Within r²SCAN, interstitial oxygen near the interface between amorphous Al2O3 and the underlying amorphous SiO2 (0.3 Å into the amorphous SiO2 from interface 2, bonded to 1 Al + 1 O + 1 Si at charge 0, bonded to 3 Al at charge -2) (remark: one site in one model; its depth differs with its charge; the same calculation in HSE06 missed its lab check) is found to have a thermodynamic transition level ε(0/-2) relative to the valence band maximum of amorphous Al2O3 of 0.98 eV.